DFT results

crystal & system & theory & remark & surface stress along the 4.75 Å cell edge (tensile positive) [N/m] & surface stress component perpendicular to the 4.75 Å axis (positive in tension) [N/m] & absolute off-diagonal component of the surface stress tensor, with one axis along the 4.75 Å cell edge [N/m] \\
\hline
freestanding (01$\bar{1}$2)-oriented α-Al$_{2}$O$_{3}$ (corundum structure, R$\bar{3}$c) film 14 cation layers thick & indexed on a 4.8 × 4.8 × 13.0 Å cell, bare & r²SCAN+rVV10 & not checked against measurements & -0.06 & 1.55 & 0.01 \\